DFT results

[DFT (r2SCAN)] Nb4Rh4As3P (Pm): DOS near EF (about ±0.4 eV) = 0.595 states/eV per atom, G_Hill = 76.64 GPa, Hill-averaged Young's modulus = 205.9 GPa, ΔE_mix vs. Pnma NbRhP and Pnma NbRhAs = -0.608 meV atom⁻¹, Poisson's ratio from the Hill-averaged bulk and shear moduli = 0.343, speed of sound (longitudinal, polycrystalline) = 5.810 km s⁻¹
[DFT (PBEsol)] monoclinic PbCd3S4 (Pm), neutral Cd vacancy (site 1 of 3), 32-atom cell, chemical potentials of the pure elements: defect formation energy = 2.68 eV
[SOGGA] orthorhombic AgCNS, Sn-for-S substitution, 1-in-8 replacement: substitution energy E_sub = 2.04 eV
[MACE-MPA-0 (machine-learned potential)] monoclinic Y6As5Bi (C2/m) (remark: without LO-TO splitting): highest optical phonon frequency at Γ = 196 1/cm
[DFT (r2SCAN)] triclinic Pb4MgSe3S2 (P1): D_calc = 7.101 g/cc, average nearest-neighbor distance = 2.766 Å, cell parameter a = 6.116 Å, b = 7.292 Å, lattice constant c = 7.297 Å, average distance between S and its 6 nearest neighbours = 2.977 Å
[DFT (r2SCAN)] monoclinic Al2TaNbO8 (Cm), neutral Al vacancy (site 1 of 2), 36-atom cell, chemical potentials of the pure elements: defect formation energy = 13.67 eV
[hybrid DFT (HSE06)] cubic dicalcium nitride hydride (Ca2NH) (Fd-3m), neutral N vacancy, 32 atoms per supercell: computed maximum gap around the Fermi energy = 1.072 eV, computed highest occupied to lowest unoccupied eigenvalue gap = 0.000 eV, total spin moment per cell = 1 μ_B, largest single-site spin moment (m_max) = 0.022 μ_B
[TASK] Lu2Si2O7 (P21/m), N substituting for O (site 5 of 5), 1 in 28: total spin moment per cell = 1 μ_B, largest single-site spin moment (m_max) = 0.604 μ_B
[PET-OMAD-S (machine-learned potential)] Hf4GaAsN2 (P-6m2): stiffness matrix element C44 = 124.5 GPa, Poisson's ratio from the Hill-averaged bulk and shear moduli = 0.260, speed of sound (longitudinal, polycrystalline) = 4.809 km s⁻¹, polycrystalline shear wave velocity = 2.740 km s⁻¹, Debye temperature ΘD from the average sound velocity = 366.8 K
[GW (G₀W₀@r²SCAN)] orthorhombic InGa3As4 (Pmm2), neutral As-on-In antisite, 32 atoms per supercell: computed maximum gap around the Fermi energy = 0.551 eV, computed highest occupied to lowest unoccupied eigenvalue gap = 0.551 eV; vs experimental value: In0.25Ga0.75As (alloy, F-43m): band gap 1.18 eV (film, strained on GaAs, optical measurement)
[r²SCAN+D4] orthorhombic CdHg3Se2S2 (Cmm2) (remark: doubtful: it includes the strain energy of another functional's geometry): ΔE_mix vs. P-43m CdHg3Se4 and P-43m CdHg3S4 = 5.234 meV atom⁻¹
[DFT (PBEsol)] Mn2Ge (I4/mmm): cell volume per atom = 12.7 Å3/atom
[DFT (r2SCAN)] cubic V4Mn7NiGa4 (P-43m) (remark: doubtful): cell volume per atom = 13.5 Å3/atom
[TM] rhombohedral Zn3Al2Te6 (R3), neutral native Zn interstitial, 33-atom cell, chemical potentials of the pure elements (remark: doubtful: it includes the strain energy of another functional's geometry): defect formation energy = 1.17 eV
[DFT (PBEsol)] monoclinic Hf2BiSb5 (Cm): cell volume per atom = 24.5 Å3/atom
[DFT (PBEsol)] La6RhSn2 (P-62m): softest optical mode frequency at q = 0 (negative if unstable) = 33.78 1/cm
[r²SCAN+D3(BJ)] orthorhombic H4Hg2N2BrCl (Pmm2): Debye temperature ΘD from the average sound velocity = 171.9 K
[DFT (r2SCAN)] ScGeSe (P4/nmm): cell parameter a = 3.694 Å, lattice constant c = 8.625 Å
[DFT (LDA)] (110)-oriented tetragonal ZnSnBi2 surface (I-42d), 4.6 Å thick: ionization energy = 4.77 eV
[PBEsol+DMFT] orthorhombic YNiAs (Cmcm): computed bandgap energy = 0.00 eV
[rev-vdW-DF2] orthorhombic MgSn7O8 (Amm2): formation energy from the elements = -1.57 eV per atom
[DFT (PBEsol)] tetragonal MgAg2Cu (I-4m2): DOS near EF (about ±0.2 eV) = 0.293 states/eV per atom, mean Fermi velocity ⟨vF⟩ = 12.02 10⁵ m/s, G_Hill = 33.59 GPa, Hill-averaged Young's modulus = 90.73 GPa, stiffness matrix element C11 = 118.2 GPa, stiffness matrix element C12 = 92.14 GPa
[DFT (r2SCAN)] orthorhombic Zr2Zn3Ga3 (Pmmm), neutral Zn vacancy (site 1 of 3), 32-atom cell, chemical potentials of the pure elements: defect formation energy = 1.62 eV
[r²SCAN+D3(BJ)] orthorhombic Te2SeO7 (Pmn2_1), two-dimensional (2D) nanosheet, 2-layer-thick film: electron affinity (EA) = 4.78 eV
[optB88-vdW] monoclinic Mg3ScZr2 (C2/m), Ti-for-Zr substitution (next to 3 Mg, 3 Sc and 6 Zr), 1-in-12 replacement: DOS near EF (about ±0.4 eV) = 0.937 states/eV per atom
[r²SCAN+rVV10] tetragonal Hf2Ni9Al (P4/mmm), neutral Al vacancy, 48-atom cell, chemical potentials of the pure elements: defect formation energy = 3.83 eV
[r²SCAN+SOC] monoclinic Ca2GaAl2 (C2/m), neutral Ca vacancy (15-fold site), 30-atom cell, chemical potentials of the pure elements: defect formation energy = 2.53 eV
[hybrid DFT (HSE06)] tetragonal AgAl2Te4 (P-42m), neutral interstitial N atom, 28 atoms per supercell: DOS near EF (about ±0.4 eV) = 0.308 states/eV per atom
[hybrid DFT (HSE06)] (11-20)-oriented trigonal GaAlAs2 surface (P-3m1), 9.4 Å thick: computed bandgap energy = 0.00 eV
[DFT (LDA)] (010)-oriented monoclinic Ge2STe surface (P2_1/m), 6.0 Å thick: ionization energy = 5.10 eV
[B3PW91] hexagonal Cd3SSeTe (P6_3mc), O-for-S substitution, 1-in-6 replacement (remark: doubtful): computed maximum gap around the Fermi energy = 0.902 eV
[HISS] Pd2GeO6, As-for-O substitution (next to 2 Ge and 1 Pd) in a sheet, 1-in-30 replacement (remark: doubtful): ionization energy = 7.93 eV